Computed values

| formula | space group | system | method | result |
|---|---|---|---|---|
| osmium tetrachloride | Cmmm, #65 | ε$_{biax}$ = +2% in the (001) plane | r2SCAN+D3(BJ) | maximum local spin moment 1.423 μB; strain energy 1.061 meV/atom; mean in-plane stress σ$_{∥}$ (positive = tensile) 0.572 GPa |
| Cd5 Hg3 S8 | P3m1, #156 | ε$_{biax}$ = -0.8% in the (11$\bar{2}$0) plane | GGA-PBEsol | strain energy 0.897 meV/atom; mean in-plane stress σ$_{∥}$ (positive = tensile) -0.613 GPa |